DFT results

compound & space group & system & theory & result \\
\hline
K2PbZrSe4 & P2/m & neutral Pb vacancy, 32-atom cell & r²SCAN & average nearest-neighbor outward relaxation at the defect site 0.034 Å; maximum host-atom displacement 0.162 Å \\
(010)-oriented monoclinic Zr$_{2}$NiS$_{4}$ surface & Cm & thickness t = 9.1 Å & r²SCAN & electron affinity χ 4.41 eV \\
tetragonal SrFeB & P4/nmm & - & HSE & calculated band gap E$_{g}$ 0.00 eV \\
FeCoPt2O6 & Cmmm & - & GGA-PBEsol & volume 10.5 A^3/atom \\
cubic Sb$_{4}$SiS$_{8}$ & F-43m & - & r²SCAN & heat of formation -0.37 eV/atom \\
SiS & Cmc21 & sheet, 2 layers & HSE06+D3 & calculated band gap E$_{g}$ 0.98 eV \\
(11-20)-oriented rhombohedral LiN$_{3}$ surface & R-3m & thickness t = 9.7 Å & sX-LDA & electron affinity χ 2.37 eV \\
ZrMo2B4 & Immm & (010) surface, 8.2 Å film & r²SCAN & surface energy σ 3.55 J m-2 \\